formula	case	functional	closest P-Mo approach [angstrom]	QTAIM (Bader) atomic charge of the P solute [e]	segregation-induced normal expansion of the grain boundary, relative to the undecorated boundary [angstrom]
P solute at the bcc Mo Σ3 (110) twist boundary	taking the place of molybdenum atoms, 1.19 solute atoms per square nanometre	r²SCAN	2.59	-1.07	-0.04